Simulation summary

1. AgCr2Te4 (Fd-3m): r2SCAN + SOC orbital moments (spins along a, Ag) 0.005 μB, orbital moments (spins along a, Cr) 0.007 μB, orbital moments (spins along a, Te) 0.004 μB
2. Dy2NiMnO6 (P21/c): r2SCAN+U volume 10.8 Å³/atom
3. RaInIO6 (P312): r²SCAN electron density of states mass 0.47 m_e, effective density of conduction states at 300 K 8e+18 per cm³, distance to the next conduction band 3.19 eV, hole mass 6.0 m_e, hole density of states mass 17 m_e, effective density of valence states at 300 K 1.7e+21 per cm³
4. 8H-BaMnO3 (P63/mmc): HSE06 calculated band gap 3.48 eV
5. LaYTe₆ (Amm2): HSE06 calculated band gap 0.00 eV
6. LaIrPd₂Al₄ (R3̄m): r²SCAN states at Fermi level with spin-orbit coupling 0.39 per eV per atom
7. C₉H₁₂N₄O₄S (P1̄): r2SCAN+rVV10 electron mass (at 16° from b) 2.8 m_e, electron mass (at 8° from a) 13 m_e
8. NiTi4Te8 (C2/m): r2SCAN+rVV10 states at Fermi level with spin-orbit coupling 0.40 per eV per atom
9. BaIr₂Si₂ (I4/mmm): r²SCAN interband ε2 (3 eV) 12, interband ε2 (5 eV) 6.4
10. Na₂SnAs₂Se₆ (P3̄): r2SCAN + SOC r2SCAN gap with the coupling 0.65 eV
11. TiFeRhSn (F4̄3m): r²SCAN permittivity at 633 nm (ε1) 8.4, permittivity at 633 nm (ε2) 16
12. SrRh₂(SeO₃)₄ (P2/m): r²SCAN electron density of states mass 3.4 m_e, effective density of conduction states at 300 K 1.6e+20 per cm³, distance to the next conduction band 0.09 eV, hole mass 3.4 m_e, hole density of states mass 4.8 m_e, effective density of valence states at 300 K 2.6e+20 per cm³